Computed values

Calculations on an O atom (of a hydroxyl; neighbours Ga at 1.86 Å (which has 4 O), Zn at 1.93 Å (4 O); H at 1.001 Å; 1.0 Å from the defect) at interstitial H (charge +1; as a hydroxyl; nearest metals Zn at 2.3 Å, Ga at 2.4 Å, Zn at 2.6 Å, Zn at 2.8 Å and Ga at 3.1 Å) in amorphous Ga-Zn oxide (Ga:Zn = 2:1) with HSE06 ΔSCF on r²SCAN geometries (remark: a learned potential made the glass; without the cell's charged background, about 0.2 eV higher per unit of positive charge) yield a XPS chemical shift ΔE_b of the O 1s level relative to its mean in the defect-free film of 1.03 eV. Calculations on an O atom (bonded to 2 Si at 1.62 to 1.63 Å with an angle of 131°; 5.9 Å into the amorphous SiO2 from the interface) in a stack of Si(110) with an overlayer of SiO₂ with HSE06 ΔSCF (remark: atoms' shifts narrowly missed their lab check; one small model of the interface) yield an O 1s XPS peak shift towards higher binding energy from the average position inside the amorphous SiO₂ of 0.09 eV.